{"compound": "FeZrTe", "space_group": "F-43m", "method": "PBE", "magnetic moment [μ_B/atom]": 0.0}
{"compound": "LiNiF3", "space_group": "R3c, No. 161", "method": "r2SCAN", "magnetic moment [μ_B/atom]": 0.0}
{"compound": "EuOCl", "space_group": "R-3m", "method": "r2SCAN+rVV10", "remark": "the magnetic order is undecided", "magnetic moment [μ_B/atom]": 2.0}
{"compound": "MoAl3", "space_group": "C2/m", "method": "r2SCAN", "magnetic moment [μ_B/atom]": 0.0}
{"compound": "Rb3AlO3", "space_group": "C2/m, No. 12", "method": "PBE", "magnetic moment [μ_B/atom]": 0.0}
{"compound": "U2CP", "space_group": "R-3m", "method": "r2SCAN", "magnetic moment [μ_B/atom]": 0.0}
{"compound": "NdCuSi", "space_group": "P63/mmc, No. 194", "method": "PBE", "remark": "4f moments left out", "magnetic moment [μ_B/atom]": 0.0}
{"compound": "LaFeSnH", "space_group": "P4/nmm", "method": "r2SCAN", "magnetic moment [μ_B/atom]": 0.0}
{"compound": "RbIn3S5", "space_group": "P2/m, No. 10", "method": "r2SCAN+rVV10", "magnetic moment [μ_B/atom]": 0.0}
{"compound": "pyrite-type OsS2", "method": "r2SCAN", "magnetic moment [μ_B/atom]": 0.0}
{"compound": "CuCr2TeS2Cl", "space_group": "P41", "method": "r2SCAN", "magnetic moment [μ_B/atom]": 0.9}
{"compound": "LaMgAuP2", "space_group": "P3m1, No. 156", "method": "r2SCAN", "magnetic moment [μ_B/atom]": 0.0}
{"compound": "Pt2Al", "space_group": "Pnma", "method": "PBE", "magnetic moment [μ_B/atom]": 0.0}
{"compound": "Cs7GdO5", "space_group": "F-43m", "method": "PBE", "magnetic moment [μ_B/atom]": 0.5}
{"compound": "Bi2AuO4Br", "space_group": "P4/mbm, No. 127", "method": "r2SCAN+rVV10", "magnetic moment [μ_B/atom]": 0.0}
{"compound": "CeNi2Zn", "space_group": "R-3m, No. 166", "method": "r2SCAN", "magnetic moment [μ_B/atom]": 0.0}